monoclinic Sr2CaWO6 (110) | r²SCAN+rVV10 | surface energy γ 1.30 J/m2
YThSi2 (010) (Cmcm) | r²SCAN | surface energy γ 1.35 J/m2
NbNi (R-3m) | r²SCAN | average volume per atom 14.0 Å^3/atom
Th8Zn5Ga3Si10 (P3m1) | r²SCAN | average volume per atom 21.0 Å^3/atom
Ba3AgSbO6 (R-3c), (10-11) surface | r²SCAN (remark: may be polar) | surface energy γ 0.97 J/m2
YPdCu4 (100) (F-43m) | r²SCAN | workfunction 4.42 eV
AgTaSiO5 (C2/c) | HSE | computed min. direct gap 4.36 eV | bandgap calculated with spin–orbit coupling (SOC) 4.16 eV | ρ 6.47 g/cc | decomposition energy (negative if stable) 6 meV atom⁻¹
CaY2O4 (Fd-3m) | G0W0 with spin-orbit coupling | computed VBM–CBM gap 6.47 eV
HfSb (Cmcm) | r²SCAN | ρ 10.51 g/cc | decomposition energy (negative if stable) 217 meV atom⁻¹ | crystal binding energy relative to isolated atoms 4.89 eV per atom | density of states at the Fermi level 0.50 per eV per atom
La3Nb8O24 (40-1) (C2/m) | r²SCAN | non-dissociative H2 adsorption energy with the r2SCAN functional -0.14 eV
Na4Sb2O5 (P-1) | r²SCAN | elastic shear modulus 24 GPa | elastic modulus (E) 61 GPa
Cd2TiSn2O8 (100) (C2/m) | r²SCAN | surface energy γ 0.63 J/m2
Ca4Fe14O25 (R32) | r²SCAN+U | ΔEf -1.96 eV per atom
BaGdB4C4 (P4/mbm) | r²SCAN | average volume per atom 11.8 Å^3/atom
ScTi3Pt3AuGe4 (Pmm2) | GGA-PBEsol | bulk modulus B 149 GPa
Li6Zn3N4 (P3m1) | r²SCAN | elastic shear modulus 65 GPa | elastic modulus (E) 160 GPa
BaLaMgFeO5 (P4mm) | HSE | computed VBM–CBM gap 3.69 eV
Li2WO4 (R-3) | r²SCAN | total magnetic moment per atom 0.00 Bohr magnetons per atom
Cu2CdSnTe4 (I-42m) | HSE | computed min. direct gap 0.69 eV | bandgap calculated with spin–orbit coupling (SOC) 0.45 eV
half-Heusler MnCoSb (110) (F-43m) | r²SCAN | workfunction 4.31 eV
La2CuAl3 (P6/mmm) | r²SCAN | total magnetic moment per atom 0.00 Bohr magnetons per atom
Ni2SnSe3 (P2_1) | r²SCAN | average volume per atom 18.4 Å^3/atom
Hg2CdTe2Se (Cmc2_1) | r²SCAN+rVV10 | ΔEf -0.31 eV per atom
ScAlF6 (R-3) | r²SCAN | ρ 2.97 g/cc | decomposition energy (negative if stable) -5 meV atom⁻¹ | crystal binding energy relative to isolated atoms 5.68 eV per atom